Calculated properties

TiC (titanium carbide) (space group Fm-3m), one H atom captured by the Ti monovacancy
functional: PBEsol on rescaled r2SCAN geometries
remark: not checked against measurements; the lone vacancy reconstructs, with host C displaced off the lattice sites
base-10 logarithm of the number of vacancies per host atom needed to bind half of the hydrogen atoms at 100 °C: -24.5
base-10 logarithm of the number of vacancies per host atom needed to bind half of the hydrogen atoms at 400 °C: -13.6
base-10 logarithm of the number of vacancies per host atom needed to bind half of the hydrogen atoms at 800 °C: -8.6

W (space group Im-3m), bound vacancy–hydrogen pair
functional: PBEsol on rescaled r2SCAN geometries
remark: not checked against measurements; it has a very soft mode at the vacancy, so its vibrations are rough
base-10 logarithm of the number of vacancies per host atom needed to bind half of the hydrogen atoms at 100 °C: -19.1
base-10 logarithm of the number of vacancies per host atom needed to bind half of the hydrogen atoms at 400 °C: -11.0
base-10 logarithm of the number of vacancies per host atom needed to bind half of the hydrogen atoms at 800 °C: -7.4

NiSi (nickel silicide) (space group Pnma), one H atom captured by the Ni monovacancy
functional: r2SCAN+rVV10 on rescaled r2SCAN geometries
remark: not checked against measurements
base-10 logarithm of the number of vacancies per host atom needed to bind half of the hydrogen atoms at 100 °C: -5.1
base-10 logarithm of the number of vacancies per host atom needed to bind half of the hydrogen atoms at 400 °C: -3.1
base-10 logarithm of the number of vacancies per host atom needed to bind half of the hydrogen atoms at 800 °C: -2.2

VN (vanadium nitride) (space group P-6m2), H at a vacancy trap on the V sublattice
functional: PBEsol on rescaled r2SCAN geometries
remark: not checked against measurements
base-10 logarithm of the number of vacancies per host atom needed to bind half of the hydrogen atoms at 100 °C: -9.1
base-10 logarithm of the number of vacancies per host atom needed to bind half of the hydrogen atoms at 400 °C: -5.6
base-10 logarithm of the number of vacancies per host atom needed to bind half of the hydrogen atoms at 800 °C: -4.0

V2AlC (vanadium aluminum carbide) (space group P63/mmc), one H atom captured by the C monovacancy
functional: r²SCAN
remark: not checked against measurements
base-10 logarithm of the number of vacancies per host atom needed to bind half of the hydrogen atoms at 100 °C: -16.6
base-10 logarithm of the number of vacancies per host atom needed to bind half of the hydrogen atoms at 400 °C: -9.3
base-10 logarithm of the number of vacancies per host atom needed to bind half of the hydrogen atoms at 800 °C: -5.9

RuO2 (ruthenium oxide) (space group P42/mnm), one H atom captured by the O monovacancy
functional: PBEsol on rescaled r2SCAN geometries
remark: not checked against measurements; run without spin, though r2SCAN would give the crystal moments
base-10 logarithm of the number of vacancies per host atom needed to bind half of the hydrogen atoms at 100 °C: -18.0
base-10 logarithm of the number of vacancies per host atom needed to bind half of the hydrogen atoms at 400 °C: -10.0
base-10 logarithm of the number of vacancies per host atom needed to bind half of the hydrogen atoms at 800 °C: -6.3

TaN (tantalum nitride) (space group P-6m2), one H atom captured by the N monovacancy
functional: PBEsol on rescaled r2SCAN geometries
remark: not checked against measurements
base-10 logarithm of the number of vacancies per host atom needed to bind half of the hydrogen atoms at 100 °C: -11.6
base-10 logarithm of the number of vacancies per host atom needed to bind half of the hydrogen atoms at 400 °C: -6.9
base-10 logarithm of the number of vacancies per host atom needed to bind half of the hydrogen atoms at 800 °C: -4.8

Ti2AlN (titanium aluminum nitride) (space group P63/mmc), one H atom captured by the Al monovacancy
functional: RPBE on rescaled r2SCAN geometries
remark: not checked against measurements
base-10 logarithm of the number of vacancies per host atom needed to bind half of the hydrogen atoms at 100 °C: -15.8
base-10 logarithm of the number of vacancies per host atom needed to bind half of the hydrogen atoms at 400 °C: -8.8
base-10 logarithm of the number of vacancies per host atom needed to bind half of the hydrogen atoms at 800 °C: -5.6

intermetallic RuAl (space group Pm-3m), one H atom captured by the Al monovacancy
functional: r2SCAN+rVV10 on rescaled r2SCAN geometries
remark: not checked against measurements; the lone vacancy reconstructs, with one Ru atom moved from its own site to a site of Al
base-10 logarithm of the number of vacancies per host atom needed to bind half of the hydrogen atoms at 100 °C: -8.5
base-10 logarithm of the number of vacancies per host atom needed to bind half of the hydrogen atoms at 400 °C: -4.7
base-10 logarithm of the number of vacancies per host atom needed to bind half of the hydrogen atoms at 800 °C: -3.0